Crystal; Symmetry; Method; Power factor S²σ at optimal electron doping at 600 K for a relaxation time of 10 fs [μW/(cm K²)]; (S²σ)_max for electron doping along the highest-PF axis (CRTA, τ = 10 fs, T = 600 K) [μW/(cm K²)]; (S²σ)_max for hole doping (CRTA, τ = 10 fs, T = 600 K) [μW/(cm K²)]; Doping-optimized p-type power factor along the most favorable axis at 600 K for a 10 fs scattering time [μW/(cm K²)]; Conductivity effective mass m*c at 600 K for a hole concentration of 10²¹ cm⁻³ [m_0]; Thermoelectric power for 10²¹ holes/cm³ at 600 K assuming a constant relaxation time [μV K⁻¹]
rhombohedral Cd4Te5Zn; R3m; Boltzmann transport at a constant relaxation time (r2SCAN's bands fitted to HSE06's, with spin-orbit coupling); 3.4; 3.8; 12.6; 14.1; 0.85; 57.2